ωB97M-V/SMD//B3LYP-D4 gives the Si(NH2)3-NHSiF3 + HF reaction in water (Si–N bond breaking, silicon nitride cluster model) (3 further explicit waters, etchant at 1 mol/L, associative path) (remark: this method missed its lab check) an electronic energy of the third intermediate relative to the separated reactants (adduct) of -142.1 kJ/mol, an electronic energy of the fourth transition state relative to the separated reactants (Si-N breaks) of -58.9 kJ/mol and an electronic energy of the product complex relative to the separated reactants of -135.9 kJ/mol.